When neutral antisite selenium on the sulfur sublattice (site 2 of 2) in monoclinic Mo4S2Se5Te in Pm, No. 6 (24-atom cell) is calculated with RS-DDH, the theoretical largest Eg near the Fermi energy is 1.059 eV and the theoretical highest occupied to lowest unoccupied eigenvalue gap is 1.059 eV.
When Ba4In2TeSe7 in P1 is calculated with PBEsol, the V/N is 31.4 Å³ per atom.
We ran MS-B86bl on a neutral magnesium vacancy (next to 10 Mg and 2 Ni) in hexagonal NiMg5 in P-62m, No. 189 (36-atom cell) and found that its density of states within about 0.4 eV of the Fermi energy is 0.457 states/eV per atom.
We ran r²SCAN on tetragonal Cd2SeTe(100) in P4/nmm, No. 129 (6.3 Å film) and found that its density of states within about 0.2 eV of the Fermi energy is 0.293 states/eV per atom.
When trigonal ZnMgS2 in P3m1, No. 156 is calculated with HSE12, the theoretical minimum direct band gap is 3.999 eV.
When cubic Cr3W(110) in Fm-3m, No. 225 (8.2 Å film) is calculated with HSE06, the density of states within about 0.2 eV of the Fermi energy is 0.644 states/eV per atom.
We ran r2SCAN+SOC on rhombohedral Sb3Te2(10-11) in R-3m, No. 166 (10.9 Å film) (remark: doubtful: it includes the strain energy of another functional's geometry) and found that its specific surface energy is 0.25 J m-2.
We ran TM on orthorhombic InRbPo(001) in Cmcm, No. 63 (13.8 Å film) and found that its EA is 2.89 eV.
When monoclinic ZrSc3 in C2/m, No. 12 is calculated with PBEsol, the density of states within about 0.4 eV of the Fermi energy is 1.478 states/eV per atom.
When tetragonal Ga4Pd3PtSr2 in P-4m2, No. 115 is calculated with v2-sregTM, the density of states within about 0.4 eV of the Fermi energy is 0.512 states/eV per atom.
We ran HSEsol on the (100) surface of LaPdSb2 in P4/nmm (4.5 Å film) and found that its density of states within about 0.2 eV of the Fermi energy is 0.388 states/eV per atom.
When tetragonal AuNaC2 in P4/mmm, No. 123 is calculated with HSE06, the elastic tensor component C44 is 2.92 GPa and the VRH Poisson's ratio is 0.283.